Calculated properties

Q: What does r2SCAN give for the hafnium-carbon pair (HfSi–CSi) in α-quartz silicon dioxide (P3₂21, no. 154) (charge +1, C1 symmetry, local vibrational mode: the highest of 2, mainly a stretch of O-C) (remark: its lab check passed, but had no case like this)?
A: The isotope shift of the harmonic wavenumber (¹³C in place of ¹²C at the defect's C) is -42.2 cm-1 and the isotope shift of the harmonic wavenumber (¹⁸O in place of ¹⁶O at an O 1.25 Å from the defect's C) is -21.2 cm-1.

Q: What does r2SCAN give for the nitrogen-titanium pair (Nᵢ–Ti_Hf) in monoclinic hafnia (charge +3, C1 symmetry, local vibrational mode: the 2nd highest of 2) (remark: its lab check passed, but had no case like this; the structure may be metastable in r2SCAN; may lie within the host's longitudinal optical band)?
A: The isotope shift of the harmonic wavenumber (¹⁵N in place of ¹⁴N at the defect's N) is -12.0 cm-1 and the isotope shift of the harmonic wavenumber (¹⁸O in place of ¹⁶O at an O 1.40 Å from the defect's N) is -8.3 cm-1.

Q: What does r2SCAN give for a silicon dopant on a gallium site (SiGa) in InGaZnO₄ (IGZO) (P2/m, no. 10) (Ga and Zn ordered in rows, charge +1, Cs symmetry, local vibrational mode: the 3rd highest of 4, mainly a stretch of O-Si) (remark: its lab check passed, but had no case like this)?
A: The isotope shift of the harmonic wavenumber (³⁰Si in place of ²⁸Si at the defect's Si) is -2.4 cm-1.

Q: What does r2SCAN give for the oxygen-carbon pair (Oᵢ–C_Si) in 4H-silicon carbide (P6₃mc, no. 186) (4H polytype, charge 0, C1 symmetry, local vibrational mode: the 4th highest of 6, mostly of atoms other than the defect's O and C, in a phonon gap) (remark: its lab check passed, but had no case like this)?
A: The isotope shift of the harmonic wavenumber (¹³C in place of ¹²C at the defect's C) is -2.5 cm-1.

Task: estimate the r2SCAN result for N on Ga's site in wurtzite GaN (P63mc) (charge 0, C3v symmetry, local vibrational mode: the 3rd highest of 4 found about its light atoms, 2-fold degenerate, in a phonon gap) (remark: its lab check passed, but had no case like this; the structure may be metastable in r2SCAN; further local modes may be missing; may depend on the cell's size and k-points).
Answer: isotope shift of the harmonic wavenumber (¹⁵N in place of ¹⁴N at the defect's N) -4.3 cm-1

Q: What does r2SCAN give for the zinc-carbon pair (ZnIn–CO) in bixbyite indium(III) oxide (Ia3̄, no. 206) (charge +3, C1 symmetry, local vibrational mode: the highest of 3, mainly a stretch of O-C) (remark: its lab check passed, but had no case like this)?
A: The isotope shift of the harmonic wavenumber (¹³C in place of ¹²C at the defect's C) is -34.9 cm-1 and the isotope shift of the harmonic wavenumber (¹⁸O in place of ¹⁶O at an O 1.28 Å from the defect's C) is -16.6 cm-1.

Task: estimate the r2SCAN result for the tellurium-nitrogen pair (TeSi–NSi) in Si (silicon) (charge +1, C3v symmetry, local vibrational mode: the only one, 2-fold degenerate).
Answer: isotope shift of the harmonic wavenumber (¹⁵N in place of ¹⁴N at the defect's N) -17.7 cm-1

Q: What does r2SCAN give for the hydrogen-boron pair (Hᵢ–B_Ge) in zincblende SiGe (F4̄3m, no. 216) (an ordered alloy, charge 0, C3v symmetry, local vibrational mode: the highest of 6, an asymmetric B-H-Si stretch) (remark: rough, as the stretch pulls hard on its neighbours)?
A: The isotope shift of the harmonic wavenumber (D in place of the defect's H) is -536.9 cm-1 and the harmonic H/D wavenumber ratio (D in place of the defect's H) is 1.401.

Task: estimate the r2SCAN result for the hydrogen-hydrogen pair (Hᵢ–Hᵢ) in alpha-aluminum oxide (charge 0, Ci symmetry, local vibrational mode: the 3rd highest of 5, a hindered rotation of H2, far from harmonic).
Answer: isotope shift of the harmonic wavenumber (D in place of H at both of the defect's H) -355.2 cm-1 and harmonic H/D wavenumber ratio (D in place of H at both of the defect's H) 1.396

Q: What does r2SCAN give for the hydrogen-vacancy pair (Hᵢ–v_O) in hafnon (hafnium orthosilicate) (charge +1, Cs symmetry, local vibrational mode: the highest of 2, mainly a stretch of Si-H) (remark: the H fills the vacancy; rough, as the stretch pulls hard on its neighbours)?
A: The isotope shift of the harmonic wavenumber (D in place of the defect's H) is -580.9 cm-1 and the harmonic H/D wavenumber ratio (D in place of the defect's H) is 1.397.

Task: estimate the r2SCAN result for C on Si's site next to Ti on Si's site in β-Si3N4 (P63/m) (charge 0, Cs symmetry, local vibrational mode: the highest of 2, in a phonon gap) (remark: its lab check passed, but had no case like this; may lie within the host's longitudinal optical band).
Answer: isotope shift of the harmonic wavenumber (¹³C in place of ¹²C at the defect's C) -7.5 cm-1 and isotope shift of the harmonic wavenumber (¹⁵N in place of ¹⁴N at an N 1.47 Å from the defect's C) -5.2 cm-1

Q: What does r2SCAN give for the oxygen-oxygen pair (Oᵢ–Oᵢ) in beta-gallium(III) oxide (charge -2, Ci symmetry, local vibrational mode: the only one, mainly a stretch of O-O) (remark: its lab check passed, but had no case like this)?
A: The isotope shift of the harmonic wavenumber (¹⁸O in place of ¹⁶O at both of the defect's O) is -57.6 cm-1.